Calculated properties

the gas-phase reaction Ti(NMe2)3(OPh) → Ti(NMe2)3 + OPh
functional: ωB97M-V//PBE0-D3(BJ)
remark: not checked against measurements; unsure, as CCSD(T) disagrees
DH_298 (bond dissociation enthalpy): 368.9 kJ mol⁻¹
ΔG_rxn at 298 K and 1 bar: 315 kJ mol⁻¹
ΔG_rxn at 500 K and 1 bar: 276 kJ mol⁻¹
ΔG_rxn at 700 K and 1 bar: 236 kJ mol⁻¹

reaction Mo(CH2CHCH2)Cp(CO)2* → Mo(CH2CHCH2)(CO)2* + (Cp)* on Mo(110) precovered with 1.7 CH2CHCH2 per nm², slab cell with a surface area of 1.75 nm²
functional: harmonic transition-state theory on RPBE//rev-vdW-DF2
remark: a lower path may have been missed; only an estimate, as no saddle converged; may be too fast, as any rise to the separated fragments isn't counted; DFT didn't follow the whole path
log₁₀ of the reaction probability per gas-surface collision at 300 °C, without blocking by the layer: -12.9

the reaction Ru(chd)(CO)2* → Ru(chd)(CO)* + CO* on Ru(10-15), chd: 1,3-cyclohexadiene
functional: harmonic transition-state theory on RPBE//rev-vdW-DF2
log10 k_fwd (s⁻¹) at 200 °C: 12.8
log10 k_fwd (s⁻¹) at 300 °C: 12.7
log10 k_fwd (s⁻¹) at 400 °C: 12.7
log10 of the reverse reaction rate per site in s⁻¹ at unit coverages and 300 °C: 13.1

O-covered CoAl(110) surface with Al/Co termination (atomic O adlayer), slab cell with a surface area of 0.91 nm²
functional: rev-vdW-DF2
remark: not checked against measurements; the surface itself rearranges; at best metastable in rev-vdW-DF2; the program warned about an electronic state; may be far too high, as forms that rebuild the surface were set aside
mean formation energy per adsorbate at 15.4 per nm², against O2(g): -3.19 eV

amorphous SiO2 with 4.1 OH/nm², reaction [C11H19O2]* + MoCl5 → Cl* + [C11H19O2]MoCl4* at a full inhibitor layer of 2,2,6,6-tetramethyl-3,5-heptanedione (enol) (bound by Hthd + OH* → C11H19O2* + H2O; 1.4 per nm²), less one molecule per cell,, 1.45 nm² supercell, gas pressure 10 Pa
functional: transition-state theory on r2SCAN+rVV10
remark: not checked against measurements; from a constrained structure, not a true saddle; one patch of a glass that a learned potential made; the final products' energy is unknown; the slab has a lower form; with estimated vibrations
log10 of the site-normalized net reaction rate in s⁻¹ at 250 °C, with competing channels neglected: -29.5
log10 of the site-normalized net reaction rate in s⁻¹ at 400 °C, with competing channels neglected: -23.1
log10 of the site-normalized net reaction rate in s⁻¹ at 550 °C, with competing channels neglected: -18.9

the reaction cyclo[CCH(O)CH2CH2CCHCHCH]* + O* → cyclo[C(O)CCHCHCHCCH2CH2]* + OH* on Rh(211)
functional: RPBE//rev-vdW-DF2
remark: not checked against measurements
reaction energy with each species adsorbed separately: -0.40 eV

gas-phase reaction Rh(CO)3(NO) → Rh(CO)2(NO) + CO
functional: a collision-limit estimate on ωB97M-V//PBE0-D3(BJ)
remark: not checked against measurements
log10 of an upper bound on the high-pressure rate constant in s⁻¹ at 200 °C: 9.6
log10 of an upper bound on the high-pressure rate constant in s⁻¹ at 300 °C: 11.1
log10 of an upper bound on the high-pressure rate constant in s⁻¹ at 400 °C: 12.2

InP (F-43m) with a substitutional silicon concentration of 1.2×10²¹ cm⁻³ (6.25% of the phosphorus sublattice), periodically repeated neutral impurity, at the pure host's r2SCAN+rVV10 lattice constants, SOC not included
functional: LAK on r2SCAN geometries
remark: not checked against measurements
M_rms·V_cell for dopant scattering of holes (q = 0.76 Å⁻¹, states 0.25 eV from Ev): 140 eV Å³

AlCl3 adsorbed on Si(100)-(2×1), with one F on each dimer atom, coverage 0.85 per nm², reacted: split into AlFCl2 (with F from the surface, on F) and Cl (on Si), 1 Al-Cl bond opened
functional: ωB97M-V//r2SCAN+rVV10
remark: not checked against measurements; counts from the monomer, though the vapour can be largely dimers; other products may be lower
adsorption energy of the reacted state relative to the gas-phase molecule (negative if exothermic): -1.39 eV

the gas-phase dissociative ionization e⁻ + GaHF2 → GaF2 + H⁺ + 2 e⁻
functional: B2GP-PLYP-D3(BJ)//ωB97X-D3(BJ)
remark: not checked against measurements
minimum energy thermochemically required for the reaction at 0 K: 16.91 eV

SiBr4 adsorbed on a bare anatase TiO2(101) slab, adsorbed as the whole molecule, 0.86 per square nanometre
functional: rev-vdW-DF2//r2SCAN+rVV10
remark: not checked against measurements; at best metastable, as a reacted form is lower in r2SCAN+rVV10
adsorption energy, defined as E(adsorbate/surface) − E(surface) − E(free adsorbate): -0.84 eV

the aqueous cleavage of the Si-Si bond of SiH(OH)2-SiH3 (a cluster model of silicon) by water, 3 further explicit waters, in pure water, direct path with no adduct
functional: ωB97M-V/SMD//B3LYP-D4
remark: this method missed its lab check; the change with temperature is unreliable
activation free energy at 80 °C (largest rise from the reactants or any earlier minimum): 103.5 kJ mol⁻¹
log10 of the Eyring rate constant per bond (s⁻¹) in pure water at 80 °C: -2.4
activation free energy at 160 °C (largest rise from the reactants or any earlier minimum): 117.6 kJ mol⁻¹
log10 of the Eyring rate constant per bond (s⁻¹) in pure water at 160 °C: -1.2

amorphous InGaZnO4 (a-InGaZnO4), In atom (neighbours O at 2.07, 2.11, 2.14, 2.17 and 2.20 Å; nearest metal Zn at 3.06 Å; 2.31 Å from the defect) at an O vacancy (charge +2; the missing O was bonded to 2 In, 1 Ga and 1 Zn; nearest metals In at 2.3 Å, Zn at 2.4 Å, In at 2.5 Å, Ga at 2.8 Å and Zn at 3.3 Å)
functional: LAK ΔSCF on r2SCAN geometries
remark: not checked against measurements; a learned potential made the glass; without the cell's charged background, about 0.2 eV higher per unit of positive charge
EB(In 3d) − ⟨EB(In 3d, defect-free film)⟩: 0.51 eV

amorphous phase of In-Ga-Zn-O with 2:2:1 cation stoichiometry, O atom (bonded to 2 In and 1 Ga; 3.12 Å from the defect) at interstitial H (charge -1; as a hydroxyl; nearest metals Ga at 2.3 Å, Ga at 2.8 Å, In at 2.9 Å, Zn at 2.9 Å and In at 3.3 Å)
functional: LAK on r2SCAN geometries
remark: such values missed their lab check; a learned potential made the glass; metals trap two of the electrons, and in HSE06 such forms are almost never as stable as charge +1; includes a lasting rearrangement of the glass
oxygen-17 quadrupolar coupling C_Q: 3.71 MHz

H2Se adsorbed on fluorinated α-Al2O3(0001), with 15.3 bridging F per nm², coverage 0.73 per nm², intact
functional: RPBE-D3//r2SCAN+rVV10
remark: not checked against measurements
adsorption energy, defined as E(adsorbate/surface) − E(surface) − E(free adsorbate): -0.17 eV

cyclo[CH2CH2CH2CH2CH2]* on Al-terminated RuAl(100)
functional: RPBE//rev-vdW-DF2
remark: the same calculation in rev-vdW-DF2 missed its lab check
energy of adsorption (negative = exothermic): 0.16 eV
ΔE_form (ref. CH4(g) and H2(g)): 4.26 eV